DFT results

Crystal	Symmetry	System	Functional	Remark	Result
MgGaAlS3Te	P1, no. 1	-	r2SCAN	-	G_VRH 21.83 GPa; VRH-averaged elastic modulus E 55.77 GPa; Hill-averaged Poisson ratio 0.277; longitudinal acoustic velocity (polycrystalline average) 4.623 km/s; transverse sound velocity vt of the polycrystalline aggregate 2.567 km/s; Debye temperature (elastic) 292.4 K
RhAsS(010) surface	Pmn21, no. 31	9.4 Å thick film	SOGGA	doubtful	work function Φ 4.56 eV
Ti4Mn4Co4Sn3Ge	P-43m	-	PBEsol	-	G_VRH 106.6 GPa; VRH-averaged elastic modulus E 272.1 GPa; maximum zone-centre vibrational frequency of the computational cell 310.3 cm-1; enthalpy of mixing ΔH_mix from the F-43m end members TiMnCoGe and TiMnCoSn 11.73 meV atom⁻¹; Hill-averaged Poisson ratio 0.276; longitudinal acoustic velocity (polycrystalline average) 6.349 km/s
Zr3TaTe8	R-3m	sheet, 1 layer	HSE06+D3(BJ)	doubtful	work function Φ 4.68 eV